DFT results

Task: estimate the PBEsol ΔSCF on r²SCAN geometries result for the vacancy–Ti complex (v_{Hf}–Ti_{Hf}) in hafnium silicate [I4₁/amd] (charge -2, atom: O with 1 O at 1.49 Å and 1 Si at 1.70 Å, 1.8 Å from the defect) (remark: such values missed their lab check; less sure, as charge may have moved towards the hole).
Answer: core-level O 1s binding-energy shift (relative to the perfect crystal) 1.12 eV

Q: What does HSE06 ΔSCF give for an O atom (bonded to 1 P at 1.61 Å and 1 Si at 1.63 Å with an angle of 152°; bonded to the added P; 1.8 Å into the amorphous SiO2 from the interface) at a Si dangling bond (backed by two O and one Si) with P in place of the Si (charge 0; 1.5 Å into the amorphous SiO2 from the interface) in a stack of Si₀.₇₅Ge₀.₂₅(110)/SiO₂ heterostructure with the Si₀.₇₅Ge₀.₂₅ epitaxially strained to Si (remark: atoms' shifts narrowly missed their lab check; one small model of the interface)?
A: The core-level O 1s binding-energy shift (relative to the mean line inside the amorphous SiO2 without the defect) is -0.59 eV.